Calculated properties

1. wurtzite AlN (No. 186), Nᵢ center, charge +1, spin 1, about Cs symmetry, nucleus: Al with 4 N at 1.84 to 1.89 Å, 1.89 Å from the atom with the most spin, mean of 2 alike: PBEsol on HSE06 geometries (remark: the isotropic part lacks core polarization) ²⁷Al isotropic hyperfine coupling constant 24.5 MHz, axial hyperfine coupling constant b of ²⁷Al with A∥ = a + 2b 4.55 MHz
2. corundum (Al₂O₃), As(Al) center, charge +1, spin 1/2, about C3 symmetry, nucleus: Al with 6 O at 1.83 to 1.98 Å, 3.53 Å from the atom with the most spin, mean of 3 alike: HSE06 (remark: this charge is never the stable one; the isotropic part lacks core polarization) ²⁷Al isotropic hyperfine coupling constant 1.24 MHz, axial hyperfine coupling constant b of ²⁷Al with A∥ = a + 2b 0.77 MHz